compound & system & functional & remark & local magnetic moment on the Sc atom in charge state +2, within its PAW sphere [μB] \\
\hline
low quartz (silica) & scandium replacing silicon & DFT-r2SCAN & this charge state isn't settled & 0.00 \\